First-principles data

Calculations on SrScRh2 (P4/mmm) with r2SCAN yield a Bader volume averaged over Sr sites of 17.4 Å³, a Bader volume averaged over Sc sites of 10.3 Å³ and a Bader volume averaged over Rh sites of 25.2 Å³.
Calculations on C14H11Cl2N (P21, monoclinic) with r2SCAN+rVV10 yield a Bader volume averaged over C sites of 10.1 Å³, a Bader volume averaged over H sites of 6.4 Å³, a Bader volume averaged over N sites of 15.2 Å³ and a Bader volume averaged over Cl sites of 29.9 Å³.
With r2SCAN, we obtain for Ta2IrPd (P4/mmm) a Bader volume averaged over Ta sites of 13.8 Å³, a Bader volume averaged over Ir sites of 18.4 Å³ and a Bader volume averaged over Pd sites of 17.9 Å³.
With r2SCAN, we obtain for Pt4Sc3Sn4 (Immm, orthorhombic) a Bader volume averaged over Sc sites of 12.4 Å³, a Bader volume averaged over Pt sites of 23.6 Å³ and a Bader volume averaged over Sn sites of 22.5 Å³.
Calculations on Ge4Pt3RuY2 (P-4m2, tetragonal) with r2SCAN yield a Bader volume averaged over Y sites of 15.4 Å³, a Bader volume averaged over Ru sites of 19.0 Å³, a Bader volume averaged over Pt sites of 23.3 Å³ and a Bader volume averaged over Ge sites of 15.3 Å³.
With r2SCAN, we obtain for ThNi2Al3 (P6/mmm) a Bader volume averaged over Th sites of 22.4 Å³, a Bader volume averaged over Ni sites of 20.0 Å³ and a Bader volume averaged over Al sites of 12.0 Å³.
With r2SCAN+rVV10, we obtain for NaTe2Y (R-3m, rhombohedral) a Bader volume averaged over Na sites of 10.1 Å³, a Bader volume averaged over Y sites of 16.4 Å³ and a Bader volume averaged over Te sites of 49.0 Å³.
With r2SCAN+rVV10, we obtain for La2Ru (C2/m, monoclinic) a Bader volume averaged over La sites of 31.7 Å³ and a Bader volume averaged over Ru sites of 26.8 Å³.
Calculations on InS3Sc6 (P21/m, monoclinic) with r2SCAN yield a Bader volume averaged over Sc sites of 15.1 Å³, a Bader volume averaged over In sites of 39.2 Å³ and a Bader volume averaged over S sites of 25.6 Å³.
With r2SCAN, we obtain for Y3Au2Ga (P4/mmm) a Bader volume averaged over Y sites of 16.1 Å³, a Bader volume averaged over Au sites of 30.6 Å³ and a Bader volume averaged over Ga sites of 28.3 Å³.
Calculations on Al4Au4Sr3 (Immm, orthorhombic) with r2SCAN yield a Bader volume averaged over Sr sites of 18.2 Å³, a Bader volume averaged over Au sites of 35.2 Å³ and a Bader volume averaged over Al sites of 12.4 Å³.
Calculations on Ga2IrSc2 (P4/mbm, tetragonal) with r2SCAN yield a Bader volume averaged over Sc sites of 11.1 Å³, a Bader volume averaged over Ir sites of 26.9 Å³ and a Bader volume averaged over Ga sites of 18.8 Å³.